DFT results

Within MACE-MPA-0 (machine-learned potential), monoclinic Y3AlO6 (space group Cm) is found to have a polycrystalline shear modulus in the Voigt-Reuss-Hill approximation of 45.15 GPa, a Young's modulus E in the Hill approximation of 119.7 GPa, a νH of 0.326, a longitudinal sound velocity vl (polycrystalline) of 6.293 km s⁻¹, a transverse acoustic velocity vT in polycrystalline form of 3.198 km s⁻¹ and a θD^el of 436.0 K.
trigonal ordered In0.5Ga0.25Al0.25P (space group P3m1) was studied in PET-OMat-S (machine-learned potential), where its polycrystalline shear modulus in the Voigt-Reuss-Hill approximation equals 37.09 GPa, its Young's modulus E in the Hill approximation equals 93.92 GPa, its elastic stiffness constant C11 equals 117.2 GPa, its elastic stiffness constant C12 equals 44.62 GPa, its elastic stiffness constant C13 equals 34.77 GPa and its elastic stiffness constant C33 equals 140.4 GPa.
orthorhombic LuTaO4 (space group Cmmm) was studied in GGA-PBEsol, where its polycrystalline shear modulus in the Voigt-Reuss-Hill approximation equals 87.74 GPa, its Young's modulus E in the Hill approximation equals 228.9 GPa, its νH equals 0.304, its longitudinal sound velocity vl (polycrystalline) equals 5.853 km s⁻¹ and its transverse acoustic velocity vT in polycrystalline form equals 3.103 km s⁻¹.
cubic perovskite YAlO3 was studied in MACE-MPA-0 (machine-learned potential), where its polycrystalline shear modulus in the Voigt-Reuss-Hill approximation equals 128.1 GPa, its Young's modulus E in the Hill approximation equals 314.0 GPa, its elastic stiffness constant C11 equals 346.3 GPa, its elastic stiffness constant C12 equals 113.6 GPa and its elastic stiffness constant C44 equals 136.5 GPa.